Simulation summary

orthorhombic bismuth trisulfide, atomically thin sheet, 2 ML; DFT-LDA; electron affinity 4.75 eV
SnSb2Te4 [R-3m], sheet, 2 layers; rev-vdW-DF2; electron affinity 4.51 eV
trigonal In2GaP3 (11-20) [No. 156], 10.1 Å thick film; GGA-PBEsol; electron affinity 4.24 eV
trigonal ordered CdSe0.5Te0.5 (11-20) [No. 156], 6.7 Å thick film; HSE06@PBE; electron affinity 3.71 eV